formula, system, method, remark, binding energy against the free atom (positive if bound) [eV]
one adsorbed Rh atom on an Ru(0001) substrate, "adsorption only, no surface reaction", DFT-PBEsol, the same calculation in r2SCAN+rVV10 missed its lab check, 5.71